DFT results

- (001)-oriented polar orthorhombic ZrO2 (space group Pca2_1) between short-circuited (110)-oriented tungsten electrodes, 8 cation planes thick, bcc W strained to fit the film, abrupt single-domain model, polarization counted from cubic fluorite, with 1/2 H added for each outermost cation at its top interface, at the bottom electrode: r2SCAN+rVV10 (remark: this method missed its lab check; includes any change in the interface's bonding) change in the interfacial barrier E_C − E_F on ferroelectric switching (P away from minus toward the electrode) -0.35 eV, effective interfacial screening length -0.027 Å
- α-cristobalite SiO2(101) with single silanols (one OH per surface Si) at 4.9 per nm², reaction O-Ti(C5Me5)(OMe)2* + O3 → O-Ti(OMe)2(C5Me5O3)* (oxidant's insertion; following O-H* + Ti(C5Me5)(OMe)3 → O-Ti(C5Me5)(OMe)2* + MeOH; the grafted Ti is bonded to one O of the surface), 1.63 nm² cell: rev-vdW-DF2//r2SCAN+rVV10 (remark: not checked against measurements; its electronic state is in doubt; one determinant describes ozone poorly) activation barrier relative to the adsorbed state 0.40 eV, ΔE‡ measured from the infinitely separated reactants -0.02 eV, reverse barrier 0.71 eV
- beta-Ga2O3, Nb(Ga) center, octahedral Ga site, charge +1, 1 unpaired electron, no free-carrier scattering, 1e20 defects/cm³: PBEsol (partly with r2SCAN force constants) + T-matrix and Boltzmann transport (remark: the same calculation in r2SCAN missed its lab check on dopants that give free carriers; the defect's scattering is probably a little low; leaves out scattering by the defect's spin or reorientation) mean inverse phonon lifetime at 1.5 THz from defect-induced force-constant changes alone 0.60 ns⁻¹, mean inverse phonon lifetime at 2 THz from defect-induced force-constant changes alone 3.8 ns⁻¹, mean inverse phonon lifetime at 3 THz from defect-induced force-constant changes alone 42 ns⁻¹, mean inverse phonon lifetime at 4 THz from defect-induced force-constant changes alone 38 ns⁻¹, mean inverse phonon lifetime at 6 THz from defect-induced force-constant changes alone 31 ns⁻¹
- a-InZnO (In:Zn = 1:2), Zn atom (bonded to 5 O; 3.28 Å from the defect) at an O vacancy holding one H (charge +1; as H on metal; the missing O was bonded to 4 Zn; nearest metals Zn at 1.9 Å, Zn at 1.9 Å, Zn at 2.4 Å, Zn at 3.1 Å and Zn at 3.2 Å): r²SCAN (remark: such values missed their lab check; a learned potential made the glass) ⁶⁷Zn quadrupole coupling constant (C_Q) 13.7 MHz, electric field gradient asymmetry parameter 0.83
- near-interface O vacancy complexed with 2 H atoms at o-Hf0.5Zr0.5O2(100)/a-Al2O3, 0.0 Å into the amorphous Al2O3 from interface 1: r²SCAN (remark: one site in one model; a lower structure may be missing; not checked against measurements) total energy gain from adding 2 free H atoms, charge state +2 throughout 5.07 eV, binding energy (positive if bound) relative to 2 free H atoms (Fermi level at mid-gap of orthorhombic Hf0.5Zr0.5O2) 5.07 eV
- Ge(100)-(2×1), with one H on each dimer atom, band of the skeletal bend at N bonded to two C and Ge (mixed with the skeletal bend at Ge bonded to three Ge and N; the higher in wavenumber of 2 such; one mode per cell) at the reacting site after the step Ge-H* + Hf(NEtMe)4 → Ge-NEtMe* + HfH(NEtMe)3, 1.3 nm² cell: r2SCAN+rVV10 (remark: not checked against measurements; the product may have lower forms) IR band intensity per simulation cell (electric field along the surface normal) 0.3 km/mol
- outward N diffusion at the mixed Mo/Si-terminated (110) surface of tetragonal MoSi2, the most weakly bound atom of an adsorbed layer of 9.3 N atoms/nm² (5 per cell), with the others left on the surface, from its most stable site 2.15 to 4.3 Å deep to that up to 2.15 Å deep: RPBE + harmonic transition-state theory on rescaled rev-vdW-DF2 geometries and vibrations (remark: not checked against measurements; the layer reconstructs the surface, and other reconstructions may be lower) log10 of the rate coefficient in 1/s at 200 °C 4.5, log10 of the rate coefficient in 1/s at 300 °C 6.0, log10 of the rate coefficient in 1/s at 400 °C 7.1
- amorphous Ga-Zn oxide (Ga:Zn = 1:1), O atom (bonded to 1 Ga and 2 Zn; 3.41 Å from the defect) at an O vacancy holding two H (charge +2; as one H on metal and a hydroxyl; the missing O was bonded to 2 Ga and 1 Zn; nearest metals Ga at 1.8 Å, Zn at 2.2 Å, Ga at 2.9 Å, Zn at 3.1 Å and Ga at 3.2 Å): r²SCAN (remark: such values missed their lab check; a learned potential made the glass) ¹⁷O NMR quadrupolar coupling parameter C_Q 5.52 MHz, electric field gradient asymmetry parameter 0.68
- alpha-GaN, In(Ga)-Mn(Ga) pair, charge -1, spin 5/2, about Cs symmetry, nucleus: N with 2 Ga at 1.88 to 1.89 Å, 1 Mn at 2.06 Å and 1 In at 2.08 Å, 2.06 Å from the atom with the most spin: r2SCAN on HSE06 geometries (remark: in a test radical the isotropic part was over 25% off the all-electron value) ¹⁴N Fermi contact hyperfine constant 2.69 MHz, dipolar hyperfine coupling T of ¹⁴N (A∥ = A_iso + 2T) 0.36 MHz
- V_Si near the Si4O5N2/Si(001) interface, 3.3 Å into the Si from interface 2, at a site bonded to 4 Si: TASK (remark: one site in one model; includes a wider rearrangement of the stack; the carrier is trapped on other atoms nearby; its rebonding leaves an atom further out short of a bond; not converged with the cell's size; a broken-symmetry spin state; the same calculation in HSE06 missed its lab check) U_eff (q = +1) 0.54 eV, U_eff (q = 0) 0.92 eV, U_eff (q = -1) -0.10 eV
- SiF4 adsorbed on bare bixbyite Y2O3(111), coverage 0.52 per nm², intact: r2SCAN+rVV10 (remark: not checked against measurements; at best metastable, as a reacted form is lower in r2SCAN+rVV10) adsorption energy (negative if bound) -2.46 eV
- Pca2₁ Hf0.5Zr0.5O2 with 6.25% Al on cation sites and 3.12% F on anion sites, stress-free, one quasi-random Hf15Zr15Al2O62F2 cell: r²SCAN ⟨ε^S⟩, static relative permittivity 23.5, static dielectric constant along the long a axis at fixed strain 19.4, constant-strain static dielectric constant, b-axis component 25.4, low-frequency dielectric constant along [001], the polar axis, at constant strain 25.8
- InAs in F-43m, in biaxial tension in (100), equal strains in the plane, free along its normal: r²SCAN change in volume when biaxially strained by 0.8% 0.7 %, change in volume when biaxially strained by 2% 1.7 %, change in volume when biaxially strained by 4% 3.2 %, change in volume when biaxially strained by 6% 4.5 %, change in volume when biaxially strained by 8% 5.6 %, change in volume when biaxially strained by 10% 6.4 %
- B_Ti in a-Ru50Ti50, mean over sites: r²SCAN (remark: not checked against measurements; a learned potential made the glass; only 1 site gave a value; sites were chosen for an easy hop of the host's atom) impurity–vacancy binding energy with a neighboring V_Ti (positive values mean attraction) 0.62 eV, energy barrier for hopping into an adjacent Ti vacancy 0.30 eV
- BH2 adsorbed on Ir(211) precovered with 14.6 F per nm², 1.09 nm² cell: rev-vdW-DF2 (remark: the layer rearranges into a higher form than its reference, and a lower one may exist; the layer has a lower arrangement that the search missed) shortest B–Ir bond length between adsorbate and surface 2.12 Å, shortest H–Ir bond length between adsorbate and surface 1.67 Å, d_max(B-H) within the adsorbate 1.49 Å
- wurtzite AlN in #186, Y(Al)-N(i) pair, charge -3: r²SCAN (remark: such values missed their lab check, which had only other elements) mean Al 2p BE shift vs. defect-free bulk in the initial-state approximation (3 atoms 2.3 Å from the defect centre, lower-valued of 2 groups at this distance) -1.60 eV, Al 2p BE shift vs. defect-free bulk in the initial-state approximation (single atom 2.3 Å from the defect centre, higher-valued of 2 environments at this distance) -1.53 eV, ΔE_B(Al 2p) w.r.t. perfect bulk (initial-state approx., 1 atom, 3.1 Å from defect center) -1.51 eV, ΔE_B(Al 2p) w.r.t. perfect bulk (initial-state approx., 1 atom, 3.4 Å from defect center) -1.34 eV, ΔE_B(Al 2p) relative to the perfect crystal (initial state, mean of 2 atoms 4.7 Å from the defect centre) -1.94 eV
- bare Si(111), with adatoms and rest atoms (2×2), surface Si atom (bonded to 3 Si, and to Cl of the adsorbate; 0.3 Å above the adsorbate-free surface's top heavy atom) beside reacted BCl3 (split into BCl2 (on Si) and Cl (on Si)), coverage 0.65 per nm²: r2SCAN+rVV10 (remark: the real surface's full reconstruction is left out; other products may be lower) min. Si-Si bond distance 2.48 Å, largest bond length d(Si–Si) 2.51 Å, Si–Cl(ads) bond length 2.07 Å
- an As dangling bond (backed by two Ga) near the interface of Al2O3 on As-terminated GaAs(001), 0.7 Å into the GaAs from interface 1, the upper As-terminated (001) face of GaAs against Al2O3, total charge -1, reaction: As-H + H in a bond of the channel → bare As + H2: HISS + transition-state theory with a kT/h prefactor (remark: one path at one site in one model; the bonds that change differ from those named; the H2 is bound to the site; an end point may not be fully relaxed; more than one step, with one saddle converged; not checked against measurements) log10(k_f/s⁻¹) with zero-point energy correction at 125 °C -7.5, log10(k_f/s⁻¹) with zero-point energy correction at 400 °C 1.1
- SiHI2 adsorbed at Co/Si-terminated CoSi(100) with 0.6 nm⁻² of pre-adsorbed iPr-dad, 1.56 nm² cell, iPr-dad: 1,4-diisopropyl-1,4-diazabutadiene: rev-vdW-DF2 (remark: an adsorbed state may be short-lived) shortest I–Co bond length between adsorbate and surface 2.63 Å, shortest Si–Co bond length between adsorbate and surface 2.17 Å, shortest bond from adsorbate Si to surface Si 2.92 Å, shortest I–Si bond length between adsorbate and surface 3.09 Å, d_max(I-Si) within the adsorbate 2.82 Å, d(Si–H) in the adsorbate 1.52 Å
- gas-phase dissociation Hf(iPr)(NMe2)3⁻ → Hf(NMe2)3 + iPr⁻: ωB97M-V//ωB97X-D3(BJ) (remark: not checked against measurements; the ion is at best metastable) fragmentation energy at 0 K 2.72 eV
- m-HfO2, La(Hf)-W(Hf) pair, charge -1, spin 1, about C1 symmetry: PBEsol on HSE06 geometries spin population summed over all Hf atoms 0.13 electrons, spin population summed over all La atoms 0.01 electrons, spin population summed over all O atoms 0.52 electrons, spin population summed over all W atoms 1.34 electrons
- the reaction Ru(C2H5)Cp(CO)2* → Ru(C2H4)Cp(CO)2* + H* on Ru(0001) precovered with 5.0 C2H5 per nm², 1.59 nm² cell: rev-vdW-DF2 (remark: this method missed its lab check on clean surfaces' barriers; the layer rearranges into a higher form than its reference, and a lower one may exist; the search may have missed a lower arrangement of the layer; any barrier to entering the layer is left out) E_TS relative to the gas-phase reactant -0.01 eV
- amorphous In-Ga oxide (In:Ga = 1:2), O atom (neighbours Ga at 1.94 Å (which has 6 O), In at 2.19 Å (5 O), In at 2.22 Å (6 O), In at 2.27 Å (6 O); 2.46 Å from the defect) at interstitial H (charge -1; as H on metal; nearest metals In at 1.7 Å, In at 2.3 Å, Ga at 3.0 Å, In at 3.1 Å and Ga at 3.1 Å): HSE06 ΔSCF on r2SCAN geometries (remark: not checked against measurements; a learned potential made the glass; usually not the lowest form at this charge; without the cell's charged background, about 0.2 eV higher per unit of positive charge) O 1s binding energy relative to the average for oxygen in the defect-free film -0.88 eV
- diffusion of the interstitial F in bulk CsCl-type IrAl: GGA-PBEsol (remark: not checked against measurements) barrier to migration 0.39 eV
- amorphous 2:3:1 indium-gallium-zinc oxide, Ga atom (with a share of the trapped electrons; neighbours O at 1.88, 1.90 and 2.01 Å; nearest metal Ga at 2.64 Å; 1.57 Å from the defect) at an O vacancy (charge 0; the missing O was bonded to 1 In and 2 Ga; nearest metals Ga at 1.6 Å, Ga at 1.6 Å, In at 2.3 Å, Ga at 3.5 Å and Ga at 3.8 Å): LAK on r2SCAN geometries (remark: such values missed their lab check; a learned potential made the glass; the sign means little, as η is near 1) nuclear quadrupole coupling constant C_Q of ⁷¹Ga -21.5 MHz, electric field gradient asymmetry parameter 0.95
- V_O near the a-SiO2/β-Ga2O3(010) interface, 5.3 Å into the β-Ga2O3 from interface 1, at a site bonded to 3 Ga: r²SCAN (remark: one site in one model; shallow levels aren't counted) equilibrium charge state for E_F at E_V of β-Ga2O3 2 e, most stable charge state q with Fermi level at the conduction-band minimum of β-Ga2O3 0.00 e
- Pt(CH3)(OH)(CO)2 + H2O → Pt(OH)2(CO)2 + CH4 (gas-phase protonolysis): transition-state theory with Eckart tunneling on r2SCAN-D4//ωB97X-D3(BJ) (remark: the same calculation in ωB97M-V missed its lab check on rates) log10(k_∞/cm³ molecule⁻¹ s⁻¹) at 100 °C -37.6, log10(k_∞/cm³ molecule⁻¹ s⁻¹) at 200 °C -32.7, log10(k_∞/cm³ molecule⁻¹ s⁻¹) at 300 °C -29.4, log10(k_∞/cm³ molecule⁻¹ s⁻¹) at 400 °C -27.0
- a-GaZnO (Ga:Zn = 2:1), O atom (bonded to 2 Ga and 1 Zn at 1.82 to 2.00 Å), defect-free, quenched sample 6: r2SCAN with semicore states (remark: such values missed their lab check; a learned potential made the glass) ¹⁷O NMR quadrupolar coupling parameter C_Q 5.37 MHz
- WS2, W recoil, 2H polytype, bonded to 6 S, 150-atom cell at 0 K, at r2SCAN+rVV10's lattice, kicked along [-1 0.5 0.5 0.29], 24° from pointing at a bonded neighbour, on a line that passes 1.0 Å from the S atom 2.2 Å ahead, one trajectory after a recoil of 20.6 eV: r2SCAN molecular dynamics kinetic energy of the primary knock-on atom at 10.19 fs 17.51 eV, kinetic energy of the primary knock-on atom at 12.81 fs 15.84 eV, kinetic energy of the primary knock-on atom at 18.51 fs 12.00 eV, kinetic energy of the primary knock-on atom at 28.21 fs 7.86 eV, kinetic energy of the primary knock-on atom at 41.76 fs 6.12 eV, kinetic energy of the primary knock-on atom at 64.7 fs 4.99 eV
- the gas-phase ligand exchange W((CH3)3CN)2(N(CH3)2)2 + SiH2Cl2 → W((CH3)3CN)2(N(CH3)2)Cl + SiH2ClN(CH3)2: transition-state theory with Eckart tunneling on PW6B95-D3(BJ)//ωB97X-D3(BJ) (remark: not checked against measurements; overstated, as the saddle lies below the reactants) log10(k_∞/cm³ molecule⁻¹ s⁻¹) at 100 °C -17.4, log10(k_∞/cm³ molecule⁻¹ s⁻¹) at 200 °C -17.4, log10(k_∞/cm³ molecule⁻¹ s⁻¹) at 300 °C -17.3, log10(k_∞/cm³ molecule⁻¹ s⁻¹) at 400 °C -17.2
- reaction Zr(N(CH3)2)3* → Zr(N(CH3)2)2* + N(CH3)2* on Al-terminated D023-ZrAl3(110): rev-vdW-DF2 (remark: this method puts whole depositions too far uphill) reaction energy at infinite separation of the adsorbed species -0.53 eV
- Ge/Ce co-substituted Pca2₁ ZrO2 (Ge on 3.12% of cation sites, Ce on 3.12% of cation sites), stress-free, one quasi-random Zr30GeCeO64 cell: GGA-PBEsol ⟨ε^S⟩, static relative permittivity 27.3, static dielectric constant along the long a axis at fixed strain 22.7, constant-strain static dielectric constant, b-axis component 29.5, low-frequency dielectric constant along [001], the polar axis, at constant strain 29.6